Calculated properties

Crystal, Space group, Method, Nd(EF) of Ir [per eV per Ir atom]
tetragonal Sc3Ir2, I4/mcm, r2SCAN, 0.1742